[DFT-r2SCAN] reduced-density amorphous InGaZnO4 (ρ = 5.24 g cm⁻³), In atom (bonded to 6 O at 2.08 to 2.26 Å), defect-free, quenched sample 6 (remark: such values missed their lab check, which had only other elements; a learned potential made the glass): C_Q (e²qQ/h) of ¹¹⁵In = -206 MHz, η_Q = 0.47